{"formula": "PtO", "sg": "P42/mmc", "xc": "r2SCAN", "ρ_calc [g/cm3]": 13.61, "signed distance to the hull of all other phases (positive above) [meV atom⁻¹]": 106, "cohesive energy per atom [eV/atom]": 4.66, "density of states at the Fermi level [per eV per atom]": 0.12, "expt.": "density = 14.1 g/cm³"}
{"formula": "TlBiSe2", "sg": "Fd-3m", "xc": "r²SCAN+rVV10", "ρ_calc [g/cm3]": 8.12, "signed distance to the hull of all other phases (positive above) [meV atom⁻¹]": 11, "cohesive energy per atom [eV/atom]": 3.07}
{"formula": "Pr8Ni4O17", "sg": "C2", "xc": "r²SCAN+U", "ρ_calc [g/cm3]": 7.30, "signed distance to the hull of all other phases (positive above) [meV atom⁻¹]": 29}
{"formula": "BaC6F", "sg": "P63/mmc", "xc": "r2SCAN", "ρ_calc [g/cm3]": 4.11, "signed distance to the hull of all other phases (positive above) [meV atom⁻¹]": 11, "cohesive energy per atom [eV/atom]": 6.91, "density of states at the Fermi level [per eV per atom]": 0.18}
{"formula": "Pr2Zn4AsSe3S2", "sg": "R3m", "xc": "PBEsol", "ρ_calc [g/cm3]": 5.51, "signed distance to the hull of all other phases (positive above) [meV atom⁻¹]": 50, "density of states at the Fermi level [per eV per atom]": 0.12}
{"formula": "Ti3Ta2Ge3", "sg": "P63/mcm", "xc": "r2SCAN", "ρ_calc [g/cm3]": 9.01, "signed distance to the hull of all other phases (positive above) [meV atom⁻¹]": 33, "cohesive energy per atom [eV/atom]": 5.78, "density of states at the Fermi level [per eV per atom]": 0.65}
{"formula": "CuMgCdInTe4", "sg": "I-4", "xc": "r²SCAN+rVV10", "ρ_calc [g/cm3]": 5.38, "signed distance to the hull of all other phases (positive above) [meV atom⁻¹]": 14, "cohesive energy per atom [eV/atom]": 3.03}
{"formula": "Sc3CS2", "sg": "C2/m", "xc": "r2SCAN", "ρ_calc [g/cm3]": 3.64, "signed distance to the hull of all other phases (positive above) [meV atom⁻¹]": -21, "cohesive energy per atom [eV/atom]": 6.04, "density of states at the Fermi level [per eV per atom]": 0.31}
{"formula": "V5C2", "sg": "C2/c", "xc": "r2SCAN", "ρ_calc [g/cm3]": 6.25, "signed distance to the hull of all other phases (positive above) [meV atom⁻¹]": 42, "cohesive energy per atom [eV/atom]": 5.96, "density of states at the Fermi level [per eV per atom]": 0.39}
{"formula": "SrZr2N3", "sg": "P-3m1", "xc": "r2SCAN", "ρ_calc [g/cm3]": 6.34, "signed distance to the hull of all other phases (positive above) [meV atom⁻¹]": -9, "cohesive energy per atom [eV/atom]": 6.29, "density of states at the Fermi level [per eV per atom]": 0.22}
{"formula": "3R-TaS2", "sg": "R3m", "xc": "vdW-DF-cx", "ρ_calc [g/cm3]": 7.14, "signed distance to the hull of all other phases (positive above) [meV atom⁻¹]": 0, "density of states at the Fermi level [per eV per atom]": 0.78, "expt.": "TaS2 (trigonal): density = 7.16 g/cm³ (powder, x-ray diffraction)"}
{"formula": "AlN", "sg": "P4332", "xc": "r2SCAN", "ρ_calc [g/cm3]": 2.10, "signed distance to the hull of all other phases (positive above) [meV atom⁻¹]": 738, "cohesive energy per atom [eV/atom]": 5.08, "expt.": "AlN (P63mc): density = 3.3 g/cm³ (ceramic, 99% purity), cohesive energy = 263.6 kcal/mol"}
{"formula": "ZrO", "sg": "Pm-3m", "xc": "r2SCAN", "ρ_calc [g/cm3]": 6.28, "signed distance to the hull of all other phases (positive above) [meV atom⁻¹]": 231, "cohesive energy per atom [eV/atom]": 6.94, "density of states at the Fermi level [per eV per atom]": 0.78}
{"formula": "Li2SrPbV2O8", "sg": "Pc", "xc": "r2SCAN", "ρ_calc [g/cm3]": 4.53, "cohesive energy per atom [eV/atom]": 5.41}
{"formula": "NiAu6", "sg": "R-3m", "xc": "r2SCAN", "ρ_calc [g/cm3]": 17.61, "signed distance to the hull of all other phases (positive above) [meV atom⁻¹]": 89, "cohesive energy per atom [eV/atom]": 3.51, "density of states at the Fermi level [per eV per atom]": 0.37}
{"formula": "Li5Mn4Ga5CrTe15", "sg": "Cm", "xc": "r2SCAN", "ρ_calc [g/cm3]": 4.69, "signed distance to the hull of all other phases (positive above) [meV atom⁻¹]": 50, "cohesive energy per atom [eV/atom]": 3.06}